Simulation summary

* tetragonal V2Fe4BeSi (P4/mmm, #123): GGA-PBEsol shear modulus μ 156 GPa, Young's modulus E 392 GPa
* trigonal Hf4VC3S2 (P-3m1, #164): GGA-PBEsol shear modulus μ 147 GPa, Young's modulus E 350 GPa